Calculated properties

* L21 AuAgZn₂: DFT-LDA bulk modulus B 147 GPa